DFT results

Q: What does r2SCAN ΔSCF on r2SCAN+rVV10 geometries give for a Cl atom (bonded to 2 Hf of the surface) of reacted PCl3 (split into Cl2P (on Hf and O) and Cl (on Hf)) on clean (-111) face of HfO2 in the monoclinic phase (coverage = 0.76/nm2) (remark: its lab check passed, but had no case like this; other products may be lower)?
A: The Cl 2p3/2 core ionization energy (relative to the vacuum level of the surface with no adsorbate, calibrated using one experimental peak) is 203.50 eV.

Q: What does B3LYP-D4/C-PCM give for the first transition state in the aqueous cleavage of the In-O bond of In(OH)2(H2O)-OSn(OH)3 (a cluster model of an oxide of In, Ga, Zn or Sn, such as IGZO or ITO) by H2O2 (keeping its O-O bond) (3 further explicit waters, etchant at 1 mol/L, a path on which the metal first binds the new group; at this point: In-O forms)?
A: The entering group–reaction centre–leaving group angle is 86 degrees.

Task: estimate the RPBE on r2SCAN geometries result for Pt substituting for Ti in TiSi (No. 62) (remark: not checked against measurements).
Answer: solution energy of Pt relative to bulk Pt and bulk Ti 1.78 eV

Q: What does LAK on r2SCAN geometries give for an In atom (bonded to 5 O; 3.72 Å from the defect) at an O vacancy holding one H (charge +1; as H on metal; the missing O was bonded to 3 In and 1 Ga; nearest metals Ga at 1.7 Å, In at 2.4 Å, In at 2.4 Å, In at 2.8 Å and Zn at 3.5 Å) in amorphous indium gallium zinc oxide with an atomic ratio of In:Ga:Zn = 5:1:6 (remark: such values missed their lab check, which had only other elements; a learned potential made the glass)?
A: The ¹¹⁵In quadrupolar coupling constant C_Q is -157 MHz.